Calculated properties

Calculations on V_O near the a-La$_2$O$_3$/a-HfO$_2$ interface (at a depth of 4.9 Å in amorphous La$_2$O$_3$ from interface 1, 4-fold coordinated by La) with HISS (remark: one site in one model; the defect moves or rebonds away from this site; not converged with the cell's size; a lower structure may be missing; the same calculation in HSE06 missed its lab check) yield a +2/+1 trap level above the valence band edge of amorphous La$_2$O$_3$ of 4.17 eV. Calculations on defect complex of an oxygen vacancy and an added fluorine atom near the a-La$_2$O$_3$/a-SiO$_2$ heterointerface (d$_{int}$ = 1.8 Å (in a-La$_2$O$_3$, from interface #1)) with TASK (remark: one site in one model; a metastable level in HSE06; includes a wider rearrangement of the stack; involves a charge at which the stack's own anions bond to each other; an unsure charge correction; the same calculation in HSE06 missed its lab check) yield a +3/+2 trap level above the valence band edge of amorphous La$_2$O$_3$ of 1.13 eV.